Calculated properties

Formula  Space group  System  Method  Remark  Result
amorphous HfO$_2$ with 6.7 OH groups per square nanometer  -  reaction O-H* + Ti(OiPr)4 → O-Ti(OiPr)3* + iPrOH (first ligand exchange), 1.19 nm² cell  r2SCAN+rVV10  not checked against measurements; one patch of a glass that a learned potential made  E$_{ads}$ of the unreacted molecule (negative = bound) -2.64 eV; net reaction energy including product desorption, from separated reactants to separated products -1.16 eV; overall reaction energy at the best site found, separated reactants to separated products -1.73 eV; energy of reaction from isolated reactants to adsorbed products, before any product desorbs -2.38 eV; product desorption energy 1.23 eV
OH-terminated SiO$_2$(101) (α-cristobalite, single silanols, 4.9 OH nm⁻²)  -  etch step (*O)3SiF + SF4(g) → (*O)2SiF2 + *OSF3 (SF4 breaking the Si-O back bond), 1.63 nm² cell  RPBE//r2SCAN+rVV10  r2SCAN+rVV10 missed its lab check on barriers  E(TS) − E(adsorbed reactants) 1.78 eV; saddle-point energy relative to the separated-reactant asymptote 1.78 eV; reverse barrier height 0.16 eV
gas-phase reaction IrH(CO)⁻ → Ir(CO) + H⁻  -  -  ωB97M-V//ωB97X-D3(BJ)  not checked against measurements; includes a large, rough spin-orbit shift  dissociation energy at 0 K 3.97 eV
clean Cu(100) surface  -  HfCl4 adsorbed on a full inhibitor layer of (dimethylamino)trimethylsilane (bound by SiMe3(NMe2) → SiC5H14N* + ½ H2; 2.0 per nm²), 1.01 nm² cell  r2SCAN+rVV10  not checked against measurements; it binds more strongly between the inhibitors  molecular adsorption energy (negative if bound) -1.05 eV
splitting of CHNH* into CH* + NH* on the mixed cobalt/silicon-terminated CoSi$_2$(110) surface  -  -  RPBE//rev-vdW-DF2  not checked against measurements  reaction energy relative to isolated adsorbed species, without coadsorbate interactions -0.44 eV
As(SiH$_3$)⁻ + SiH$_3$⁺ ion-pair channel of gas-phase As(SiH$_3$)$_2$ under electron impact  -  -  CCSD(T)//ωB97X-D3(BJ)  not checked against measurements  E$_{th}$ (thermochemical, 0 K) 9.12 eV
amorphous SiCN:H with a hydrogen content of 39 at.% (simulation cell Si$_{36}$N$_{22}$C$_{28}$H$_{54}$)  -  reaction Si-C + HCl → Si-Cl + H-C of one molecule with one Si-C bond, at one 1.92 Å bond picked for a low transition state, with the attacked Si bonded to 2 N and 2 C, and the leaving C to 1 H and 3 Si at angles of 93°, 102° and 146° to the bond  r2SCAN+rVV10  the glass is a bond-switching model  computed E$_g$(Γ) before the molecule arrives 3.94 eV; computed Γ-point band gap of the supercell in the pre-reaction complex 3.91 eV; computed zone-centre energy gap of the cell at the product geometry 3.91 eV
5-layer stack of WSe2 in AbA BcB AbA BaB CbC stacking  -  sites lettered from the bottom, anions in capitals  HSE06-D3(BJ) on r2SCAN+rVV10 geometries  not checked against measurements  electrostatic potential of the top vacuum region relative to the bottom one 45.7 mV; out-of-plane 2D polarization (positive upward) 0.405 pC/m
aqueous conversion of [Cu(C3H2O4)(H2O)3] (square pyramidal, doublet, ligand bound by 2 carboxyl O) to [Cu(C3H2O4)(H2O)4] (octahedral, doublet, ligand bound by 2 carboxyl O)  -  balanced by liquid water; ligand, in any protonation state: malonate  r2SCAN-D4/SMD//B3LYP-D4 with no outer waters  not checked against measurements  Gibbs energy change under standard-state conditions at 25 °C 3.5 kJ mol⁻¹
reaction Ru(cymene)(chd)(g) + 32 O3(g) → Ru(s) + 16 CO2(g) + 11 H2(g) + 32 O2(g)  -  chd: 1,3-cyclohexadiene, cymene: p-cymene  ωB97M(2) with measured sublimation enthalpies  the same calculation in ωB97M-V missed its lab check  298 K reaction enthalpy -124.18 eV
wurtzite Al$_{0.67}$Sc$_{0.33}$N with 2.08% La on the cation sublattice  -  stress-free, one quasi-random Al31Sc16LaN48 cell, uniform polarization reversal through the layered hexagonal structure  r2SCAN+rVV10  not checked against measurements  energy barrier for polarization reversal 107.5 meV per formula unit; energy difference between the reversed and initial states at fixed dopant positions 12.0 meV per formula unit; half the switched polarization along c 109.4 μC/cm²
amorphous Ga$_2$O$_3$  -  O atom (bonded to 3 Ga; 3.43 Å from the defect) at an O vacancy (charge +2; the missing O was bonded to 3 Ga; nearest metals Ga at 2.4 Å, Ga at 2.4 Å, Ga at 3.0 Å, Ga at 3.2 Å and Ga at 3.5 Å)  r2SCAN  such values missed their lab check; a learned potential made the glass; includes a lasting rearrangement of the glass  NQCC C_Q for ¹⁷O 6.05 MHz; quadrupolar asymmetry parameter η$_Q$ 0.47
Si(100)-(2×1), with one H on each dimer atom  -  reaction Si-H* + aniline → Si-NHPh* + H2, 1.18 nm² cell, gas at 10 Pa  transition-state theory on optB88-vdW//r2SCAN+rVV10  r2SCAN+rVV10 missed its lab check on sticking probabilities; a lower path may exist; with estimated vibrations  decadic logarithm of the rate coefficient in s⁻¹ for reaction out of the adsorbed state at 250 °C -5.0
amorphous gallium-zinc oxide (5:1 Ga:Zn)  -  O atom (of those within 4 Å) whose 1s level changes most at interstitial H (charge -1)  r2SCAN ΔSCF  not checked against measurements; a learned potential made the glass; some sites include a lasting rearrangement of the glass; most sites probably have a lower form  O 1s binding energy shift scatter (1σ, 8 sites) 0.24 eV
clean Ge(100)-p(2×2) with buckled dimers  -  surface Ge atom (bonded to 3 Ge, and to N of the adsorbate; 0.4 Å below the adsorbate-free surface's top heavy atom) beside the adsorbed product of the step SiMe3(NMe2) → SiMe3* + NMe2*, coverage 0.78 per nm²  HSE06 ΔSCF on r2SCAN+rVV10 geometries  its lab check passed, but had no case like this; a 3p hole stands in for the 3d one; the product may have lower forms  Ge 3d5/2 XPS binding energy referred to the vacuum level of the surface before adsorption and calibrated to a single measured peak 33.99 eV; Ge 3d5/2 relative binding energy (substrate line set to zero) 0.16 eV
TiGeSb  P4/nmm  r2SCAN structure  PBEsol + Boltzmann transport with a constant relaxation time  the same calculation in r2SCAN missed its lab check on Hall coefficients for a constant mean free path; a component's sign depends on the scattering that is assumed; so anisotropic that a polycrystal's value can lie far from the mean  ordinary low-field Hall coefficient R$_H$ for B ∥ a at 295 K (negative for electrons) -1.08 ×10⁻¹⁰ m³/C; ordinary Hall coefficient R$_0$ in the low-field limit (T = 295 K, H ∥ c, negative for electrons) 2.36 ×10⁻¹⁰ m³/C; direction-averaged ordinary low-field Hall coefficient R$_H$ at 295 K (negative for electrons) 0.068 ×10⁻¹⁰ m³/C
amorphous InGaZnO$_4$  -  Zn atom (neighbours O at 1.86, 1.87, 2.13 and 2.16 Å; nearest metal In at 2.87 Å; 2.88 Å from the defect) at an O vacancy holding two H (charge +1; as two H on metals; the missing O was bonded to 1 Ga and 2 Zn; nearest metals Zn at 1.7 Å, Zn at 2.6 Å, Ga at 3.5 Å, Zn at 3.5 Å and Zn at 3.5 Å)  r2SCAN  a learned potential made the glass; this form is never the stable one in HSE06  s-channel spin population in the atom's projector augmented-wave sphere -0.001 electrons; p contribution to the atom's net spin in its projector augmented-wave (PAW) sphere 0.000 electrons; spin-up minus spin-down d occupation in the atom's PAW sphere 0.004 electrons
aqueous cleavage of the Si-O bond of SiH-O at a corner of the cage Si4O6, whose other corners bear H (a cluster model of hydrogen silsesquioxane) by HF with H3O⁺  -  3 further explicit waters, etchant at 1 mol/L, its parts already together, associative path  ωB97M-V/C-PCM//B3LYP-D4  this method missed its lab check; the change with temperature is unreliable  log10 k (Eyring, per bond, k in s⁻¹, 80 °C, 1 M preassociated etchant) 2.4
polar orthorhombic (Pca21) HfO2 with Ce on 6.25% of the cation sites  -  (001) film at -3% biaxial strain, one quasi-random Hf30Ce2O64 cell, uniform polarization reversal with oxygen crossing the cation planes, through Pbcm  LDA  not checked against measurements  energy barrier for polarization reversal 119.0 meV per formula unit; energy difference between the reversed and initial states at fixed dopant positions -0.2 meV per formula unit; half the switched polarization along c 69.4 μC/cm²
the gas-phase dissociative electron attachment e⁻ + Ga(OEt)2 → Ga(OEt) + OEt⁻  -  -  B2GP-PLYP-D3(BJ)//ωB97X-D3(BJ)  not checked against measurements  E$_{th}$ (thermochemical, 0 K) -0.03 eV
thin melt-quenched SiOCH liner on CsCl-type IrAl(110)  -  layer of 54 atoms per nm², mean of 2 samples, 101 Å² surface cell  LAK + Boltzmann transport  the same calculation in r2SCAN missed its lab check on pure metals; a learned potential made the layer; a wider cell would probably scatter more  drift-momentum loss fraction 1 − p on electron scattering (specular = 0) 0.399; surface-scattering contribution to the resistivity–thickness product per surface, thick-film limit, averaged over current directions 19.47 μΩ cm nm; excess resistivity × film thickness per surface, thick-film limit, for current flow along [001] 9.04 μΩ cm nm; excess resistivity × film thickness per surface, thick-film limit, for current flow along [1$\bar{1}$0] 30.23 μΩ cm nm
Pt_3 cluster adsorbed on a freestanding MoS$_2$ monolayer with a top-side S vacancy concentration of 1/16  -  lowest form found, unreacted with the surface  rev-vdW-DF2  the same calculation in r2SCAN+rVV10 missed its lab check; the program warned about an electronic state  per-atom atomisation energy of the adsorbed cluster into gas-phase atoms, leaving the clean slab 4.52 eV
shorted capacitor of monoclinic (P21/c) HfO2 (001) between Si-ended CoSi2(001) electrodes  -  8 cation planes thick, clamped to the polar phase's lattice, twofold axis a along the polar phase's long axis, fluorite-type CoSi2 strained to fit the film, abrupt single-domain model, at the wider of its two interfaces  r2SCAN+rVV10  not checked against measurements; the electrode is strained by up to 5.6%  distance along the interface normal from the film's last cations to the 1st electrode layer 2.61 Å; first-layer buckling of the electrode 0.14 Å; areal charge density σ of the nearer electrode half from Bader analysis 2.60 e/nm²; ⟨q$_{Bader}$⟩ of the film's outermost O atoms -1.48 e; maximum height of the film's O atoms above its outermost cation plane 0.98 Å
NiCl2(10-14) with one added NiCl2 unit  -  reaction Ni(TMEDA)* + 2 Cl* → NiCl2(TMEDA)(g) (TMEDA = tetramethylethylenediamine) at the added Ni atom (originally bonded to 4 Cl), 1.44 nm² cell  r2SCAN+rVV10  not checked against measurements  E$_{des}$ of the etch product 1.47 eV